## F4 K1 Mn1 Na1 (Amm2)
HSE06 hybrid DFT results
largest atomic spin magnetic moment: 4.187 Bohr magnetons

## ordered AgTa$_{0.5}$Nb$_{0.5}$O$_3$ (R3)
DFT (PBEsol) results
electron effective mass m*: 0.61 m0

## Bi1 Ge2 Sb1 Se4 Te1 (Cm), -2.4% biaxial strain in the (100) plane
PET-OMat-S (machine-learned potential) results
ΔE vs. the undeformed cell: 7.698 meV per atom
mean in-plane stress σ$_∥$ (positive = tensile): -1.792 GPa

## Cr3 Mn1 Nb1 Ta1 (R3m)
MACE-MPA-0 (machine-learned potential) results
frequency of the lowest Γ-point optical mode (negative values denote imaginary frequencies): 126.0 1/cm